Calculated properties

tetragonal LaRh4Sn6 (space group I-42m), indium substituting for tin (site 1 of 2), 1 out of 18 by MACE-MPA-0 (machine-learned potential) → substitution energy 0.07 eV
monoclinic ordered ZrNb1.5Ta0.5Ge2 (space group Pm) by MS-PBEl → density of states within about 0.4 eV of the Fermi level 0.377 states/eV per atom
tetragonal BaLaZrTiN5 (space group I4/mmm) by PET-MAD-S 1.6 (machine-learned potential) → transverse speed of sound in a polycrystal 3.119 km/s, elastic Debye temperature 419.8 K
monoclinic LaYFe2CSi2 (space group Cm) by LDA → density of states within about 0.4 eV of the Fermi level 0.531 states/eV per atom
orthorhombic ordered InP0.4As0.6 (space group F222), sulfur substituting for arsenic (site 2 of 2), 1 out of 9 by LDA (remark: doubtful: it includes the strain energy of another functional's geometry) → substitution energy -0.15 eV
monoclinic TiSi3C4 (space group Cm), (010) slab, 6.3 Å thick layer by HSE06 → calculated band gap 2.09 eV
monoclinic Pb4SnS5 (space group C2/m), (110) slab, 7.8 Å thick layer by HISS+SOC → ionization potential 5.41 eV
orthorhombic Ba5Pt2In (space group Fmmm), neutral indium vacancy, 32-atom host supercell, chemical potentials taken from the elemental phases by r2SCAN → defect formation energy 1.68 eV
NaAg3ZrSe3S (space group R3m) by GAM → bulk modulus 22 GPa
orthorhombic ordered Ga0.875Al0.125Sb (space group Pmm2), neutral gallium vacancy (site 3 of 5), 32-site supercell by r2SCAN → mean outward shift of the defect site's first shell of neighbours -0.233 Å, largest shift of a host atom 0.249 Å
Gd2S3 (space group Pnma), (001) surface, 22.6 Å film by HSE12 → calculated band gap 1.62 eV [observed: bulk Gd2S3 (phase not stated): band gap = 2.55 eV]
Ta2GaC MAX phase (space group P63/mmc), chromium substituting for tantalum, 1 out of 16 by PBEsol → substitution energy 1.16 eV
tetragonal Ca4SnTe5 (space group I4/mmm) by PBEsol → refractive index at 193 nm 1.348, extinction coefficient at 193 nm 2.136
cubic HfIrCoAl (space group F-43m), (110) slab, 4.3 Å thick layer by LDA (remark: doubtful: it includes the strain energy of another functional's geometry) → surface energy 2.10 J/m²
rhombohedral MoGeO2 (space group R-3m), (11-20) slab, 8.4 Å thick layer by r2SCAN (remark: doubtful) → work function 3.72 eV
monoclinic Ba2TaN3 (space group C2/c), phosphorus substituting for nitrogen (site 1 of 4), 1 out of 12 by DD-r2SCANH → calculated widest gap near the Fermi level 2.984 eV, calculated gap between filled and empty levels 2.984 eV